First-principles data

compound  symmetry  case  method  valence band maximum below the vacuum level [eV]  observed
monoclinic cesium manganese tungsten nitride (Cs₂MnWN₄)  Cm  (010) face  r²SCAN  2.16  -
tetragonal rubidium rhenium oxide (Rb₃ReO₅)  P4̄2₁m  (101) face  r²SCAN  3.74  -
GeIr2S3  P21  (100) surface  r²SCAN+rVV10  5.41  -
PbHfS3  Cmcm  (010) surface  r²SCAN+rVV10  4.90  -
BeAlAsTe  R3m  (11-20) surface  r²SCAN  5.47  -
orthorhombic gallium arsenide (GaAs₅)  Pna2₁  (010) face  r²SCAN+rVV10  5.02  -
HfPo2O6  Immm  (101) surface  r²SCAN  6.42  -
Cu2HgSiSe4  I-42m  (001) surface  r²SCAN  4.95  -
orthorhombic zinc gallium oxide (Zn₂Ga₂O₅)  Imm2  (150) face  r²SCAN  7.30  -
AlNbO3  Pmn21  (010) surface  r²SCAN  6.93  -
monoclinic thallium titanium oxide (Tl₂Ti₂O₅)  C2/m  (001) face  r²SCAN  5.42  -
monoclinic Ca₃WO₆ (tricalcium tungstate)  P2₁/c  (010) face  r²SCAN+U  6.02  -
trirutile magnesium antimonate(110)  -  -  r²SCAN  7.68  -
wurtzite InP  P63mc  (10-10) surface  r²SCAN+rVV10  5.35  InP (phase not stated): ionisation energy 5.69 eV (photothreshold)
rhombohedral copper niobium oxide (CuNbO₃)  R3̄c  (101̄1) face  r²SCAN  5.55  -
Pt2GeP2S  Pc  (010) surface  r²SCAN  5.39  -